Simulation summary

monoclinic La$_{3}$Pt$_{4}$Ga$_{4}$ (space group C2/m), $\mathrm{Zn_{Pt}}$ (6-fold site), 1 in 12 by hybrid DFT (HSE06) => D(E) averaged from about 0.4 eV below to about 0.4 eV above E$_{F}$ 0.406 states/eV per atom
Y2IrPdC (space group P4/mmm), Lu substituting for Y, 1 in 12 by mBEEF (remark: doubtful: it includes the strain energy of another functional's geometry) => substitution energy 0.14 eV
cubic Co (space group Fm$\bar{3}$m), $\mathrm{Hf_{Co}}$, 6.25% Hf by DFT (r2SCAN) => D(E) averaged from about 0.4 eV below to about 0.4 eV above E$_{F}$ 0.730 states/eV per atom, spin polarisation of the electronic states near the Fermi level -64.14 %, total magnetization of the cell 25.86 μ_B, maximum atom-resolved spin moment 2.026 μ_B
D022 NbPd$_{3}$, $\mathrm{Y_{Nb}}$, 1 in 9 by DFT (r2SCAN) => substitution energy -1.48 eV
orthorhombic Hf$_{2}$WTiO$_{8}$ (space group Immm) by DFT (PBEsol) => formation energy per atom -2.92 eV per atom
tetragonal CaNiPN(100) (space group P4/nmm), 5.4 Å film by DFT (PBEsol) => calculated E$_{g}$ 0.00 eV
Ag3Cu7 (space group R-3m) by DFT (r2SCAN) => D(E) averaged from about 0.4 eV below to about 0.4 eV above E$_{F}$ 0.277 states/eV per atom
tetragonal Pt$_{4}$NiCu$_{4}$ (space group I4/mmm) by PET-OMat-S (machine-learned potential) => formation energy per atom -0.10 eV per atom
orthorhombic Cu$_{2}$InAlO$_{4}$ (space group Pmma), $\mathrm{Cu_{In}}^{×}$, 32-atom cell, from the pure elements by WC (remark: doubtful: it includes the strain energy of another functional's geometry) => defect formation enthalpy ΔH$_{f}$ 2.37 eV
tetragonal Mg$_{14}$GaSn (space group P4/mmm), $\mathrm{V_{Mg}}^{×}$ (site 5 of 5), 32-atom cell by r²SCAN+rVV10 => D(E) averaged from about 0.4 eV below to about 0.4 eV above E$_{F}$ 0.378 states/eV per atom
tetragonal W$_{8}$Cr(110) (space group I4/mmm), 13.2 Å film by DFT (PBEsol) => surface formation energy 3.50 J m⁻²
ZrSSe (space group Pnma), neutral F interstitial, 24-atom cell, from the pure elements by vdW-DF3-opt2 (remark: doubtful: it includes the strain energy of another functional's geometry) => defect formation enthalpy ΔH$_{f}$ -2.62 eV